Simulation summary

Task: estimate the DFT (r2SCAN) result for CuS2C2O6F6 in P-1.
Answer: net magnetization 0.06 μ_B/atom

Q: What does PET-OMAD-S+D3(BJ) (machine-learned potential) give for Zn3Mg3Se4Te2 in P3m1 (remark: without LO-TO splitting)?
A: The highest phonon wavenumber at q = 0 (without LO–TO splitting) is 337 cm^-1.

Task: estimate the PET-OMat-S (machine-learned potential) result for Ag4Cr in P-1.
Answer: bulk modulus 79 GPa

Q: What does DFT (r2SCAN) give for ordered Sc2P0.5As0.5Bi in P2/m?
A: The formation energy from the elements is -1.22 eV/atom.

Q: What does MACE-MPA-0 (machine-learned potential) give for YTi3N4 in P63/mmc?
A: The formation energy from the elements is -1.68 eV/atom.

Task: estimate the GLLB-SC result for ordered Bi2S0.5Te2.5 in Cm (+0.75% [010]/[001] shear strain).
Answer: computed energy band gap 1.00 eV

Task: estimate the HSEsol result for HfZrO4 in Pm.
Answer: computed energy band gap 5.21 eV

Task: estimate the vdW-DF2 result for Bi2Yb4O in I4/mmm.
Answer: second-order elastic constant C13 24.06 GPa, second-order elastic constant C33 82.75 GPa, second-order elastic constant C44 25.26 GPa, median photon energy of the optical transitions 3.057 eV, Poisson's ratio (Voigt–Reuss–Hill average) 0.222 and longitudinal sound speed in the polycrystalline material 3.001 km/s

Q: What does DFT (r2SCAN) give for CuAg7 in C2/m?
A: The mean atomic volume is 16.6 Å^3/atom.

Q: What does rev-vdW-DF2 give for a freestanding sheet of ordered BiSbS0.5Te2.5?
A: The E_vac − E_VBM is 5.21 eV.

Task: estimate the DFT (r2SCAN) result for NbTiSi2As2 in P4mm.
Answer: lattice parameter along the a axis 3.483 angstrom, c 7.881 angstrom, density 6.025 g/cm³ and average nearest-neighbor distance 2.598 angstrom

Task: estimate the DFT (PBEsol) result for RuCoCaGe2 in F222 (I-4m2 site ordering).
Answer: density of states N(E) averaged over approximately EF ± 0.4 eV 0.582 states/eV per atom